Task: estimate the DFT (r2SCAN) result for OsCa2N4 [P2_1].
Answer: ΔH_f -0.62 eV per atom

Task: estimate the DFT (r2SCAN) result for Fe4Sc3Ge2Si2 [Immm].
Answer: density of electronic states at ε_F 0.62 per eV per atom

Q: What does DFT (r2SCAN) give for Rh9VNb2 [P4/mmm]?
A: The mean Bader atomic volume of niobium is 11.9 Å3, the mean Bader atomic volume of vanadium is 9.2 Å3 and the mean Bader atomic volume of rhodium is 15.2 Å3.

Q: What does DFT (r2SCAN) give for NaNdCu2F8 [I422]?
A: The ΔH_f is -2.90 eV per atom.

Q: What does r2SCAN+rVV10 give for PtS2 [Pbca]?
A: The average Pt Bader charge is 0.29 e and the average S Bader charge is -0.15 e.

Q: What does r2SCAN+SOC give for Bi2Sr5O2 [P4/mmm]?
A: The spin splitting of the valence band is 0.00 meV, the k-linear spin-splitting coefficient of the valence band is 0.00 eV Å, the SOC-induced conduction-band spin splitting is 0.00 meV and the coefficient α of the linear-in-k spin splitting in the conduction band is 0.00 eV Å.

Task: estimate the DFT (r2SCAN) result for AlCu [I4_1/amd].
Answer: hyperbolic bandwidth 0.00 eV and average interband ε₂ between 800 and 2500 nm 42

Task: estimate the DFT (r2SCAN) result for Zn3RhMg2 [R-3m].
Answer: wavelength of the reflectance dip 450 nm and reflectance at the dip minimum 51 %